Computed values

With TASK on r2SCAN geometries, we obtain for hexagonal SiC (4H, P6₃mc) with 1.3×10²¹ Al atoms/cm³ occupying 2.78% of the C positions (periodically repeated neutral dopants, k site coordinated by 4 Si, r2SCAN lattice constants of the pristine host, site symmetry 3m, no SOC) (remark: not checked against measurements; another form is close in energy, and other methods may prefer it) a calculated mean energy of the third-lowest minority-spin impurity band in the gap (above the valence band edge) of 1.87 eV, a calculated bottom of the third-lowest minority-spin impurity band in the gap (above the valence band edge) of 1.56 eV, a calculated top of the third-lowest minority-spin impurity band in the gap (above the valence band edge) of 2.11 eV, a filling of the third-lowest minority-spin impurity band in the gap of 19 %, a share on Al of the third-lowest minority-spin impurity band in the gap of 20 % and a share on Al's neighbors of the third-lowest minority-spin impurity band in the gap of 32 %. With r²SCAN, we obtain for hexagonal SiC (4H, P6₃mc) with 3.0×10²¹ Ga atoms/cm³ occupying 6.25% of the C positions (neutral dopant in a periodic supercell, hexagonal site with 4 Si neighbors, undoped r2SCAN lattice parameters, 3m site symmetry, without SOC) (remark: not checked against measurements; another form is close in energy, and other methods may prefer it; the valence band edge is ill-defined) a calculated mean energy of the third-lowest minority-spin impurity band in the gap (above the valence band edge) of 1.73 eV, a calculated bottom of the third-lowest minority-spin impurity band in the gap (above the valence band edge) of 0.72 eV, a calculated top of the third-lowest minority-spin impurity band in the gap (above the valence band edge) of 2.53 eV, a filling of the third-lowest minority-spin impurity band in the gap of 44 %, a share on Ga of the third-lowest minority-spin impurity band in the gap of 36 % and a share on Ga's neighbors of the third-lowest minority-spin impurity band in the gap of 31 %. Calculations on hexagonal SiC (4H, P6₃mc) with 3.0×10²¹ In atoms/cm³ occupying 6.25% of the C positions (neutral dopant in a periodic supercell, hexagonal site with 4 Si neighbors, undoped r2SCAN lattice parameters, 3m site symmetry, without SOC) with TASK on r2SCAN geometries (remark: not checked against measurements; another form is close in energy, and other methods may prefer it) yield a calculated mean energy of the third-lowest minority-spin impurity band in the gap (above the valence band edge) of 2.70 eV, a calculated bottom of the third-lowest minority-spin impurity band in the gap (above the valence band edge) of 2.18 eV, a calculated top of the third-lowest minority-spin impurity band in the gap (above the valence band edge) of 3.46 eV, a filling of the third-lowest minority-spin impurity band in the gap of 44 %, a share on In of the third-lowest minority-spin impurity band in the gap of 31 % and a share on In's neighbors of the third-lowest minority-spin impurity band in the gap of 26 %. Calculations on Al-doped 4H-SiC (P6₃mc, 1.56% of C sites substituted, 7.6×10²⁰ cm⁻³) (neutral dopant in a periodic supercell, hexagonal site with 4 Si neighbors, undoped r2SCAN lattice parameters, 3m site symmetry, without SOC) with HSE06 on r2SCAN geometries (remark: not checked against measurements; another form is close in energy, and other methods may prefer it) yield a calculated mean energy of the third-lowest minority-spin impurity band in the gap (above the valence band edge) of 1.86 eV, a calculated bottom of the third-lowest minority-spin impurity band in the gap (above the valence band edge) of 1.83 eV, a calculated top of the third-lowest minority-spin impurity band in the gap (above the valence band edge) of 1.95 eV, a filling of the third-lowest minority-spin impurity band in the gap of 25 %, a share on Al of the third-lowest minority-spin impurity band in the gap of 20 % and a share on Al's neighbors of the third-lowest minority-spin impurity band in the gap of 31 %. With HSE06 on r2SCAN geometries, we obtain for P63mc GaN containing 2.7×10²¹ cm⁻³ of Ge_N substitutional defects (6.25% of N sites) (without spin-orbit coupling, periodic arrangement of neutral dopant atoms, undoped bulk r2SCAN cell dimensions) (remark: not checked against measurements; the valence band edge is ill-defined) a calculated mean energy of the third-lowest minority-spin impurity band in the gap (above the valence band edge) of 2.25 eV, a calculated bottom of the third-lowest minority-spin impurity band in the gap (above the valence band edge) of 1.34 eV, a calculated top of the third-lowest minority-spin impurity band in the gap (above the valence band edge) of 2.94 eV, a filling of the third-lowest minority-spin impurity band in the gap of 22 %, a share on Ge of the third-lowest minority-spin impurity band in the gap of 34 % and a share on Ge's neighbors of the third-lowest minority-spin impurity band in the gap of 30 %.